Simulation summary

Task: estimate the DFT-PBEsol result for a (100) surface slab of barium copper sulfur fluoride (approximately 8 Å thick, with Cl on the outermost F sites).
Answer: ionization energy 4.56 eV

Q: What does rVV10 give for the point defect Cd_Ge in hexagonal germania (11.1% Cd-doped)?
A: The total spin moment per cell is 2 μB and the highest spin moment of any atom is 0.555 μB.

Q: What does DFT-HSE06 give for Mg3ZnSeS2Te [Pmm2]?
A: The average nearest-neighbor distance around S (CN = 4) is 2.462 Å.

Q: What does r²SCAN+rVV10 give for the point defect P_S (site 1 of 4) in ordered Ga0.625Al0.375Se0.5S0.5 [P3m1] (1 of 12 replaced) (remark: doubtful)?
A: The total spin moment per cell is 0.125 μB and the highest spin moment of any atom is 0.033 μB.

Q: What does r²SCAN+rVV10 give for Na substituting for Al (site 2 of 3) in FeAl6 [Cmcm] (1 in 24)?
A: The substitutional energy is 1.49 eV.

Task: estimate the DFT (LDA) result for hcp Ba [P63/mmc].
Answer: mean density of states in a window of roughly ±0.2 eV centred on E_F 1.436 states/eV per atom and average electron speed at the Fermi level 2.993 10⁵ m/s

Q: What does DFT-r2SCAN give for V2Pb3SrO8 [Amm2]?
A: The lattice parameter a is 5.377 Å, the unit-cell parameter b is 5.377 Å, the unit-cell parameter c is 13.02 Å, the ρ_calc is 8.286 g/cm^3, the mean nearest-neighbor separation is 2.114 Å and the average nearest-neighbor distance around V (CN = 6) is 1.941 Å.

Q: What does DFT-r2SCAN give for the point defect Ni_Si in Sc5SiTe4 [I4/m] (1 of 4 replaced)?
A: The lattice parameter a is 9.242 Å, the unit-cell parameter c is 5.786 Å, the ⟨d_NN⟩ (dopant site, 6-fold coordination) is 2.508 Å and the volumetric strain based on volume per atom is 0.197 %.

Task: estimate the DFT-r2SCAN result for GaAuZr [F-43m].
Answer: volume per atom 20.5 Å3/atom

Q: What does optB88-vdW give for the point defect Ni_S (site 2 of 3) in titanium trisulfide [P2_1/m] (8.33% Ni-doped)?
A: The calculated electronic gap between occupied and empty levels is 0.000 eV.

Q: What does DFT-HSE06 give for a (11-20)-oriented Cu2UP2 surface [P-3m1] (5.8-Å-thick slab)?
A: The highest spin moment of any atom is 1.995 μB.

Task: estimate the r²SCAN+SOC result for the neutral point defect Va_Al (next to 2 Al, 2 As and 4 P) in ordered AlP0.5As0.5 [C2/m] (relative to the pure elements, supercell of 32 atoms) (remark: doubtful: it includes the strain energy of another functional's geometry).
Answer: energy of formation 1.77 eV